DFT results

Calculations on Zr15GeO32 (103) in I-42m, No. 121 with DFT (r2SCAN) yield a surface energy γ of 1.42 J m⁻². With DFT (r2SCAN), we obtain for ErNiIn (11-20) in P-62m, No. 189 (nonmagnetic calculation) a surface energy γ of 1.40 J m⁻².